Computed values

Calculations on ordered Zn₂Zr₀.₅Ti₀.₅O₄ [C2/m, #12] with DFT-r2SCAN yield a rate of change of the band gap with pressure of 1.3 meV/GPa, a calculated change in band gap per unit volumetric strain of -0.21 eV, a calculated direct band gap deformation potential ∂Eg,dir/∂ln V of 0.66 eV and a B of 166 GPa.

Calculations on GaCrWO6 [P42nm] with r2SCAN+U yield a rate of change of the band gap with pressure of -6.3 meV/GPa, a calculated change in band gap per unit volumetric strain of 1.43 eV, a calculated direct band gap deformation potential ∂Eg,dir/∂ln V of 1.43 eV, a d ln M/d ln V of 0.21 and a B of 229 GPa.

With r2SCAN+rVV10, we obtain for InSTeY [R3m, #160] a rate of change of the band gap with pressure of -173 meV/GPa, a calculated change in band gap per unit volumetric strain of 5.21 eV, a calculated direct band gap deformation potential ∂Eg,dir/∂ln V of 5.67 eV and a B of 30.2 GPa.

With DFT-r2SCAN, we obtain for AgAsS₂ [C2/c, #15] a rate of change of the band gap with pressure of -143 meV/GPa, a calculated change in band gap per unit volumetric strain of 2.97 eV, a calculated direct band gap deformation potential ∂Eg,dir/∂ln V of 1.88 eV and a B of 20.8 GPa.

Calculations on AlPSe4 [C2/c] with r2SCAN+rVV10 yield a rate of change of the band gap with pressure of -189 meV/GPa, a calculated change in band gap per unit volumetric strain of 2.26 eV, a calculated direct band gap deformation potential ∂Eg,dir/∂ln V of 1.01 eV and a B of 12.0 GPa.

Calculations on Sc₆RhO₁₂ (scandium rhodium oxide) [R3̄, #148] with DFT-r2SCAN yield a rate of change of the band gap with pressure of 4.0 meV/GPa, a calculated change in band gap per unit volumetric strain of -0.69 eV, a d ln M/d ln V of 0.22 and a B of 174 GPa.

Calculations on CdCuO₆Se₂ [P2₁/c, #14] with DFT-r2SCAN yield a rate of change of the band gap with pressure of -6.4 meV/GPa, a calculated change in band gap per unit volumetric strain of 0.25 eV, a calculated direct band gap deformation potential ∂Eg,dir/∂ln V of 0.23 eV, a d ln M/d ln V of 0.05 and a B of 38.6 GPa.

Calculations on SrRu(BO3)2 [R-3] with DFT-r2SCAN yield a rate of change of the band gap with pressure of -4.3 meV/GPa, a calculated change in band gap per unit volumetric strain of 0.49 eV, a calculated direct band gap deformation potential ∂Eg,dir/∂ln V of 0.41 eV, a d ln M/d ln V of 0.14 and a B of 114 GPa.

With r2SCAN+rVV10, we obtain for AsNSr₄Te [Cmcm, #63] a rate of change of the band gap with pressure of -68.8 meV/GPa, a calculated change in band gap per unit volumetric strain of 3.19 eV, a calculated direct band gap deformation potential ∂Eg,dir/∂ln V of 3.05 eV and a B of 46.4 GPa.

Calculations on CrSnF₄ (chromium tin fluoride) [I4₁md, #109] with r2SCAN+U yield a rate of change of the band gap with pressure of -27.3 meV/GPa, a calculated change in band gap per unit volumetric strain of 1.74 eV, a calculated direct band gap deformation potential ∂Eg,dir/∂ln V of 1.71 eV, a d ln M/d ln V of 0.02 and a B of 63.6 GPa.

With r2SCAN+rVV10, we obtain for C₂₄H₃₆F₃NO₂ [P1, #1] a rate of change of the band gap with pressure of -32.6 meV/GPa, a calculated change in band gap per unit volumetric strain of 0.35 eV, a calculated direct band gap deformation potential ∂Eg,dir/∂ln V of 0.27 eV and a B of 10.9 GPa.

Calculations on SrCu₂F₆ (strontium copper fluoride) [C2/m, #12] with DFT-r2SCAN yield a rate of change of the band gap with pressure of -49.3 meV/GPa, a calculated change in band gap per unit volumetric strain of 2.92 eV, a calculated direct band gap deformation potential ∂Eg,dir/∂ln V of 2.92 eV, a d ln M/d ln V of 0.06 and a B of 59.3 GPa.

With DFT-r2SCAN, we obtain for bismuth scandate (BiScO₃) [Pnma, #62] a rate of change of the band gap with pressure of -27.0 meV/GPa, a calculated change in band gap per unit volumetric strain of 2.59 eV, a calculated direct band gap deformation potential ∂Eg,dir/∂ln V of 2.31 eV and a B of 95.6 GPa.

Calculations on aluminum vanadate (AlVO₄) [I4̄, #82] with DFT-r2SCAN yield a rate of change of the band gap with pressure of 323 meV/GPa, a calculated change in band gap per unit volumetric strain of -2.11 eV, a calculated direct band gap deformation potential ∂Eg,dir/∂ln V of -0.73 eV and a B of 6.5 GPa.

Calculations on LiBiI₄ (lithium bismuth iodide) [P2/m, #10] with r2SCAN+rVV10 yield a rate of change of the band gap with pressure of -75.5 meV/GPa, a calculated change in band gap per unit volumetric strain of 1.08 eV, a calculated direct band gap deformation potential ∂Eg,dir/∂ln V of -0.60 eV and a B of 14.4 GPa.

With r2SCAN+rVV10, we obtain for C₈H₇N₃O₄ [P1̄, #2] a rate of change of the band gap with pressure of -20.6 meV/GPa, a calculated change in band gap per unit volumetric strain of 0.31 eV, a calculated direct band gap deformation potential ∂Eg,dir/∂ln V of -0.11 eV and a B of 15.2 GPa.